Simulation summary

SnP2S6 (space group C2) / r²SCAN, of the electrons alone, at long wavelengths / refractive index 2.459 / birefringence 0.459
NaLi3(SO4)2 (space group P-3) / r²SCAN, of the electrons alone, at long wavelengths / refractive index 1.547 / birefringence 0.001
ZnMoO4 (space group P2/c) / r²SCAN, of the electrons alone, at long wavelengths / refractive index 2.337 / birefringence 0.237
Sc2(HPO3)3 (space group P63/m) / r²SCAN, of the electrons alone, at long wavelengths / refractive index 1.617 / birefringence 0.045
LiCaBr3 (space group Imm2) / r²SCAN, of the electrons alone / refractive index 1.735 / birefringence 0.028
Na3InCl4 (space group R3m) / r²SCAN, of the electrons alone, at long wavelengths / refractive index 1.870 / birefringence 0.032
CaAs2O6 (space group P-31m) / r²SCAN, of the electrons alone, at long wavelengths / refractive index 1.830 / birefringence 0.171; vs measured: refractive index 1.635 (at 589 nm, greatest principal value)
cesium heptafluoroxenate (space group P213) / r²SCAN, of the electrons alone, at long wavelengths / refractive index 1.561 / birefringence 0.000
BaSiN2 (space group Cccm) / r²SCAN, of the electrons alone, at long wavelengths / refractive index 2.191 / birefringence 0.078
AcBO3 (space group R3m) / r²SCAN, of the electrons alone, at long wavelengths / refractive index 1.864 / birefringence 0.107
2H-LiTaSe2 (space group P63/mmc) / r²SCAN, of the electrons alone, at long wavelengths / refractive index 3.458 / birefringence 1.110
rubidium metasilicate (space group Cmcm) / r²SCAN, of the electrons alone, at long wavelengths / refractive index 1.576 / birefringence 0.031
KTeO3 (space group Fm-3m) / r²SCAN, of the electrons alone, at long wavelengths / refractive index 2.785 / birefringence 0.000
lithium oxide (space group Fm-3m) / PBEsol, of the electrons alone, at long wavelengths / refractive index 1.716 / birefringence 0.000; vs measured: refractive index 1.644 (antifluorite (C1), at 589 nm)
NaMgVO4 (space group Cmcm) / r²SCAN, of the electrons alone, at long wavelengths / refractive index 1.797 / birefringence 0.047
Ho2MgTiO6 (space group P21/c) / PBEsol, of the electrons alone, at long wavelengths / refractive index 2.273 / birefringence 0.076
Na4Mg5Se5Cl4 (space group Pmn21) / r²SCAN, of the electrons alone, at long wavelengths / refractive index 1.797 / birefringence 0.102
Li2BeF4 (space group I-42m) / r²SCAN, of the electrons alone, at long wavelengths / refractive index 1.333 / birefringence 0.005; vs measured: Li2BeF4 (rhombohedral, R-3): refractive index 1.3, size of the birefringence 0.006
K2Li2HfTe4 (space group C2/m) / r²SCAN, of the electrons alone / refractive index 2.603 / birefringence 0.636
V4MoO13 (space group Pmm2) / r²SCAN, of the electrons alone, at long wavelengths / refractive index 2.301 / birefringence 0.581
KScSe2 (space group R-3m) / r²SCAN, of the electrons alone, at long wavelengths / refractive index 2.403 / birefringence 0.443
calcium titanate (space group R3c) / r²SCAN, of the electrons alone, at long wavelengths / refractive index 2.286 / birefringence 0.088; vs measured: CaTiO3 (perovskite, Pnma): refractive index 2.38 (at 589 nm, single value), size of the birefringence 0.017 (at 589 nm)
KNaTeO4 (space group Pmc21) / r²SCAN, of the electrons alone, at long wavelengths / refractive index 1.703 / birefringence 0.243
aluminum arsenite (space group Pnma) / r²SCAN, of the electrons alone, at long wavelengths / refractive index 2.150 / birefringence 0.143
BaZrF6 (space group Cmme) / r²SCAN, of the electrons alone, at long wavelengths / refractive index 1.565 / birefringence 0.020
NaLi3SiO4 (space group P42) / r²SCAN, of the electrons alone, at long wavelengths / refractive index 1.576 / birefringence 0.005
CaZn2P2 (space group P-3m1) / r²SCAN, of the electrons alone, at long wavelengths / refractive index 3.110 / birefringence 0.066
RbTlBr4 (space group I41/a) / r²SCAN, of the electrons alone / refractive index 1.776
LuBeF5 (space group Pnma) / r²SCAN, of the electrons alone, at long wavelengths / refractive index 1.461 / birefringence 0.030
potassium orthovanadate (space group I-42m) / r²SCAN, of the electrons alone, at long wavelengths / refractive index 1.618 / birefringence 0.010
RbHgF3 (space group P21/m) / r²SCAN, of the electrons alone, at long wavelengths / refractive index 1.441 / birefringence 0.051
K2Mo4O13 (space group P6) / r²SCAN, of the electrons alone, at long wavelengths / refractive index 2.107 / birefringence 0.125